Simulation summary

Formula & Space group & Case & Method & Dilatation ΔV/V [%] \\
\hline
Al2PSb & P-4m2 & at 4 GPa & DFT (PBEsol) & -5.170 \\